Within r2SCAN, substitutional silicon on the arsenic site paired with a gallium vacancy (Si_As–V_Ga) in gallium(III) arsenide (GaAs) (defect charge of -2) is found to have an average partial charge from Bader analysis of 3 arsenic atoms 2.8 Å away from the defect center of -0.55 e, an average partial charge from Bader analysis of 3 gallium atoms 3.0 Å away from the defect center of 0.51 e, an average partial charge from Bader analysis of 3 gallium atoms 4.1 Å away from the defect center of 0.63 e, an average partial charge from Bader analysis of 2 gallium atoms 4.2 Å away from the defect center of 0.63 e, an average partial charge from Bader analysis of 3 gallium atoms 4.9 Å away from the defect center of 0.64 e and an average partial charge from Bader analysis of 3 arsenic atoms 5.0 Å away from the defect center of -0.66 e.